We ran HSE06 on r²SCAN geometries on a Ga atom (bonded to 4 O; 2.84 Å from the defect) at an O vacancy (charge +2; the missing O was bonded to 3 Ga; nearest metals Ga at 2.1 Å, Ga at 2.1 Å, Ga at 2.6 Å, Ga at 2.8 Å and Zn at 2.9 Å) in amorphous Ga-Zn-O with Ga:Zn = 2:1 (remark: such values missed their lab check; a learned potential made the glass) and found that its ⁷¹Ga quadrupolar coupling constant C_Q is -19.3 MHz.
We ran DFT (r2SCAN) on a Ga atom (bonded to 4 O; 2.84 Å from the defect) at interstitial H (charge +1; as a hydroxyl; nearest metals Ga at 2.4 Å, In at 2.8 Å, Ga at 2.8 Å, In at 3.0 Å and Ga at 3.1 Å) in amorphous In-Ga-O with In:Ga = 1:2 (remark: such values missed their lab check; a learned potential made the glass) and found that its ⁷¹Ga quadrupolar coupling constant C_Q is 18.9 MHz and its asymmetry parameter η of the electric field gradient tensor is 0.22.
We ran HSE06 on r²SCAN geometries on a Ga atom (bonded to 4 O at 1.83 to 1.87 Å) (the lower in coupling of 2 such) in amorphous oxide with a metal composition of In:Ga:Zn = 1:4:1 (quenched sample no. 8, free of defects) (remark: such values missed their lab check; a learned potential made the glass) and found that its ⁷¹Ga quadrupolar coupling constant C_Q is -14.0 MHz.
We ran HSE06 on r²SCAN geometries on a Ga atom (bonded to 4 O; 3.41 Å from the defect) at an O vacancy (charge +2; the missing O was bonded to 3 Ga; nearest metals Ga at 2.0 Å, Ga at 2.2 Å, Ga at 2.6 Å, Ga at 3.1 Å and Ga at 3.4 Å) in amorphous form of Ga2O3 (remark: such values missed their lab check; a learned potential made the glass) and found that its ⁷¹Ga quadrupolar coupling constant C_Q is 19.0 MHz.
When a Ga atom (bonded to 5 O; to 4 O without the defect; 3.44 Å from the defect) at interstitial H (charge +1; as a hydroxyl; nearest metals Ga at 2.4 Å, Ga at 2.4 Å, Ga at 2.6 Å, Zn at 2.7 Å and Zn at 3.1 Å) in amorphous Ga-Zn-O with Ga:Zn = 5:1 is calculated with LAK on r²SCAN geometries (remark: such values missed their lab check; a learned potential made the glass), the ⁷¹Ga quadrupolar coupling constant C_Q is -5.6 MHz.
We ran DFT (r2SCAN) on a Ga atom (bonded to 4 O; 3.30 Å from the defect) at interstitial H (charge +1; as a hydroxyl; nearest metals Ga at 2.4 Å, Ga at 2.6 Å, Ga at 2.9 Å, Ga at 2.9 Å and In at 3.1 Å) in amorphous In-Ga oxide (In:Ga = 1:5) (remark: such values missed their lab check; a learned potential made the glass; includes a lasting rearrangement of the glass) and found that its ⁷¹Ga quadrupolar coupling constant C_Q is 33.1 MHz and its asymmetry parameter η of the electric field gradient tensor is 0.36.
When a Ga atom (bonded to 5 O at 1.84 to 2.22 Å) in amorphous In-Ga-Zn oxide (In:Ga:Zn = 2:3:1) (defect-free, quenched sample 7) is calculated with DFT (r2SCAN) (remark: such values missed their lab check; a learned potential made the glass), the ⁷¹Ga quadrupolar coupling constant C_Q is 29.1 MHz and the asymmetry parameter η of the electric field gradient tensor is 0.39.